Simulation summary

When the titanium vanadium tin germanide TiV3Sn2Ge2 (space group P3m1) is calculated with LDA, the total magnetic moment per atom is 0.00 μ_B/atom.